Simulation summary

compound & space group & system & measured & functional & remark & result \\
\hline
Ag$_2$BiTeI$_3$ & Amm2 & - & - & r²SCAN+D4 & - & E$_f$ -0.31 eV atom⁻¹ \\
Na$_2$PO$_3$ & P-31m & - & - & r2SCAN & - & total magnetic moment per atom 0.00 Bohr magnetons per atom \\
Mn$_3$Ni$_4$As$_3$ & I-4m2 & - & - & r2SCAN & - & volume 13.8 Å³ per atom \\
MgSeO$_4$ (magnesium selenate) & Cmcm & without spin polarization & MgSeO4 (phase not stated): formation enthalpy = -968.51 kJ/mol (298 K) & r2SCAN & - & E$_f$ -1.57 eV atom⁻¹ \\
Na$_3$Co$_2$O$_5$ & P-1 & - & - & r²SCAN+U & - & maximum local magnetic moment 0.77 μ_B; energy change from FM to the most stable non-FM ordering -1 meV per magnetic atom \\
Al$_2$SeS$_2$ & C2/m & - & - & HSE06 & - & E$_f$ -1.08 eV atom⁻¹ \\
antiperovskite Ti3InC & Pm-3m & - & - & PBE & - & volume 15.3 Å³ per atom \\
LaNI & C2/m & - & - & r²SCAN+rVV10 & - & total magnetic moment per atom 0.00 Bohr magnetons per atom \\
Pa$_2$Rh$_2$Sn & P4/mbm & - & - & r2SCAN & - & E$_f$ -0.85 eV atom⁻¹ \\
ZnCrF$_6$ & R-3 & - & - & r2SCAN & - & ρ 4.02 g/cm^3; ΔE vs. competing phases -38 meV atom⁻¹; cohesive energy E$_c$ 3.97 eV atom⁻¹ \\
Sr$_2$CoMnO$_6$ & Fm-3m & - & - & r²SCAN+U & - & volume 11.4 Å³ per atom \\
Na$_2$GeO$_2$Te & Cmc2$_1$ & - & - & r2SCAN & - & total magnetic moment per atom 0.00 Bohr magnetons per atom \\
Mn4SbTe3 & P-43m & - & - & r2SCAN & - & maximum local magnetic moment 4.30 μ_B; J$_s$ 0.00 T; magnitude of the spin polarisation P at the Fermi energy 0.0 %; energy change from FM to the most stable non-FM ordering -30.7 meV per magnetic atom \\
Li4BeN2 & P63/mmc & - & - & r2SCAN & - & volume 9.2 Å³ per atom \\
Ag$_2$FeO$_4$ & Fd-3m & - & - & r2SCAN & - & volume 12.6 Å³ per atom \\
AgCrF$_5$ & C2/c & - & - & r2SCAN & - & volume 13.2 Å³ per atom \\
TlV(SO4)2 & C2/m & - & - & r2SCAN & the magnetic order is undecided & total magnetic moment per atom 0.17 Bohr magnetons per atom \\
KHP$_2$O$_6$ & P1 & - & - & r2SCAN & - & ρ 1.80 g/cm^3; cohesive energy E$_c$ 4.84 eV atom⁻¹ \\
Cs$_3$Lu$_2$Cl$_9$ & P-3m1 & - & - & PBE & - & ρ 3.73 g/cm^3; ΔE vs. competing phases 16 meV atom⁻¹; cohesive energy E$_c$ 3.89 eV atom⁻¹ \\
NaBF4 & P21/m & - & - & HSE06 & - & theoretical electronic band gap 10.36 eV \\
CuMn$_2$F$_6$ & P2$_1$/c & - & - & r2SCAN & - & total magnetic moment per atom 0.00 Bohr magnetons per atom \\
LiVMoCl6 & P312 & - & - & r²SCAN+U & - & volume 23.6 Å³ per atom \\
LiTaOF$_4$ & C2/c & - & - & r²SCAN+rVV10 & - & E$_f$ -3.40 eV atom⁻¹ \\
Rb$_3$MnO$_4$ & Cmc2$_1$ & - & - & PBE & - & theoretical electronic band gap 1.54 eV \\